Computed values

| Formula | Case | Theory | Remark | (-/2-) thermodynamic transition level below the conduction band edge [eV] | (-/2-) thermodynamic transition level above the valence band edge [eV] |
|---|---|---|---|---|---|
| low-density a-InGaZnO4 (5.24 g/cm³) with interstitial O | peroxide when q = 0, with d(O–In) = 2.14, 2.15 Å for one O, d(O–Zn) = 2.04 Å and d(O–In) = 2.28 Å for the other | r2SCAN | a learned potential made the glass; not checked against measurements, and a related check on crystals missed; a single hole may be bound too weakly; one site in one model; includes a lasting rearrangement of the glass | 1.24 | 0.11 |